DFT (PBEsol) gives Li3PS4 (space group I-42m, No. 121) a compression modulus of 35 GPa.
MACE-MPA-0 (machine-learned potential) gives B3AlNAsP2 (space group Pm, No. 6) a compression modulus of 125 GPa.
EAM (force field) gives Ni5CuAu3 (space group Imm2, No. 44) a compression modulus of 124 GPa.
PET-OMat-S (machine-learned potential) gives La8PdSn2 (space group C2/m) a compression modulus of 37 GPa.
r2SCAN meta-GGA gives Sr3AsSb (space group Pmmn, No. 59) a compression modulus of 35 GPa.
MACE-MPA-0 (machine-learned potential) gives Ca3InO (space group Pm-3m, No. 221) a compression modulus of 50 GPa.
DFT (PBEsol) gives BaMgAu (space group P4/nmm, No. 129) a compression modulus of 25 GPa.
DFT (PBEsol) predicts that PdNi2B (space group Cmcm) has a compression modulus of 237 GPa.